BaMo₆O₁₂ (101̄1) surface (R3̄, rhombohedral)
functional: DFT (r2SCAN)
r²SCAN adsorption energy E_ads of molecularly adsorbed H₂: -0.19 eV

SrRhGe₃ (131) surface (Cmmm, orthorhombic)
functional: DFT (r2SCAN)
r²SCAN adsorption energy E_ads of molecularly adsorbed H₂: -0.46 eV

Sc₄GeTe₃ (201) surface (Cmmm, orthorhombic)
functional: DFT (r2SCAN)
r²SCAN adsorption energy E_ads of molecularly adsorbed H₂: -0.21 eV

HoGa₂ (101̄1) surface (P6/mmm, hexagonal)
functional: DFT (r2SCAN)
r²SCAN adsorption energy E_ads of molecularly adsorbed H₂: -0.23 eV

Mg₃HfTa₆O₂₀ (010) surface (Cmm2, orthorhombic)
functional: DFT (r2SCAN)
r²SCAN adsorption energy E_ads of molecularly adsorbed H₂: -0.28 eV

LiRuAlSi (F-43m), (110) surface
functional: DFT (r2SCAN)
r²SCAN adsorption energy E_ads of molecularly adsorbed H₂: -0.13 eV

SrW6O12 (R-3), (10-11) surface
functional: DFT (r2SCAN)
r²SCAN adsorption energy E_ads of molecularly adsorbed H₂: -0.22 eV

Nb₃Si₅As (201̄) surface (C2, monoclinic)
functional: DFT (r2SCAN)
r²SCAN adsorption energy E_ads of molecularly adsorbed H₂: -0.52 eV

Mg₂TaN₃ (101̄) surface (C2/m, monoclinic)
functional: DFT (r2SCAN)
r²SCAN adsorption energy E_ads of molecularly adsorbed H₂: -0.06 eV

MgZn₃Te₄ (102) surface (I4̄2m, tetragonal)
functional: DFT (r2SCAN)
r²SCAN adsorption energy E_ads of molecularly adsorbed H₂: -0.09 eV

TiNi₁₅Cu₁₄H₁₆ (001) surface (P4, tetragonal)
functional: DFT (r2SCAN)
r²SCAN adsorption energy E_ads of molecularly adsorbed H₂: -0.24 eV

Sc₅Ge₂S₃ (001) surface (I4/mmm, tetragonal)
functional: DFT (r2SCAN)
r²SCAN adsorption energy E_ads of molecularly adsorbed H₂: -0.10 eV

CaPdTe (100) surface (F4̄3m, cubic)
functional: DFT (r2SCAN)
r²SCAN adsorption energy E_ads of molecularly adsorbed H₂: -0.32 eV

TaMoO₄ (111̄) surface (P2/c, monoclinic)
functional: DFT (r2SCAN)
r²SCAN adsorption energy E_ads of molecularly adsorbed H₂: -0.43 eV

CuZr₂S₄ (100) surface (Fd3̄m, cubic)
functional: DFT (r2SCAN)
r²SCAN adsorption energy E_ads of molecularly adsorbed H₂: -0.16 eV

YbPdInGa (001) surface (Pnma, orthorhombic)
functional: DFT (r2SCAN)
r²SCAN adsorption energy E_ads of molecularly adsorbed H₂: -0.13 eV